Q: What does r2SCAN+rVV10 give for K2PtSb2 in Cmcm?
A: The net spin moment is 0.00 μ_B/atom.

Q: What does r2SCAN+U give for LiFe(PO4)F in P-1?
A: The net spin moment is 0.00 μ_B/atom.

Q: What does GGA-PBE give for Pr2Hf4O11 in C2 (remark: 4f moments left out)?
A: The net spin moment is 0.00 μ_B/atom.

Q: What does r²SCAN give for Ni2BeSi2 in I4/mmm?
A: The net spin moment is 0.00 μ_B/atom.

Task: estimate the r2SCAN+U result for CsNi2F8 in P2/m (remark: the magnetic order is undecided).
Answer: net spin moment 0.09 μ_B/atom

Task: estimate the optB86b-vdW result for LaSiBr in P-3m1.
Answer: net spin moment 0.00 μ_B/atom

Task: estimate the r²SCAN result for FeCr4VS8 in P2/m.
Answer: net spin moment 0.00 μ_B/atom

Task: estimate the r²SCAN result for BaSrCd(CN)6 in P1.
Answer: net spin moment 0.00 μ_B/atom